Simulation summary

Experiment gives SnO2 (P42/mnm) a band gap of 3.6 eV (n-type). According to PBE+D3(BJ), a (001)-oriented surface of rutile SnO$_2$ (P4$_2$/mnm, No. 136) (6.4 Å thick layer) has a computed minimum vertical band gap of 0.837 eV.
At the LDA level, NaLaSn$_2$O$_6$ (I$\bar{4}$2m, No. 121) (remark: doubtful: it includes the strain energy of another functional's geometry) shows an enthalpy of formation of -2.43 eV/atom.
At the GGA-PBEsol level, a (11$\bar{2}$0)-oriented surface of AlBN$_2$ (P3m1, No. 156) (8.6 Å thick layer) shows an EA of 2.47 eV.
According to GGA-PBEsol, ZrN (Immm, No. 71) has an electronic density of states near the Fermi level (within about 0.4 eV) of 0.335 states/eV per atom.
At the PW91 level, B1 LaAs shows an electronic density of states near the Fermi level (within about 0.4 eV) of 0.148 states/eV per atom.
According to GGA-PBEsol, the neutral As vacancy (next to 1 Al and 3 Ga) in Ga$_5$AlP$_2$As$_4$ (R3, No. 146) (24-atom host supercell, chemical potentials taken from the elemental phases) has a formation energy E$_f$ of 3.16 eV.
At the GGA-PBEsol level, a (10$\bar{1}$0)-oriented surface of LaPd$_2$In (P6$_3$/mmc, No. 194) (4.0 Å thick layer) shows an E$_{surf}$ of 1.40 J m-2.
At the GGA-PBEsol level, a Ge-for-P substitution in SrZnPF (P4/nmm, No. 129) (on 1 of 8 sublattice sites) shows a unit-cell parameter a of 3.981 Å, a length of lattice vector c of 9.020 Å, a mean dopant–neighbour distance over the 4 closest atoms of 2.532 Å and a relative change in mean atomic volume of 0.923 %.